Calculated properties

With TASK, we obtain for HgMgTe4Zn2 in P3m1, no. 156 a hole effective mass m_h* harmonically averaged over directions of 0.314 m₀.